Calculated properties

According to r2SCAN+rVV10, the clean m-ZrO2(-111) surface with an adsorbed Ir_6 cluster (adsorption only, no surface reaction) (remark: this method missed its lab check; the program warned about an electronic state) has a ΔE(upright or heaped − flat-lying) of -0.11 eV.
At the PBEsol ΔSCF on r2SCAN+rVV10 geometries level, a Zr atom (in C9H17N2Zr; bonded to 2 N and 5 C, and to O of the surface) of the adsorbed product of the step O-H* + ZrCp(NMe2)3 → O-Zr(C5H5)(NMe2)2* + HNMe2 on hydroxylated bixbyite In2O3(111), with 3.4 bridging OH per nm² (coverage 0.56 per nm²) (remark: not checked against measurements; the product may have lower forms; less sure for a transition metal in a compound) shows a ΔE_B(Zr 3d5/2) referenced to Zr bonded to 3 N and 5 C in gas-phase CpZr(NMe2)3 of -0.04 eV.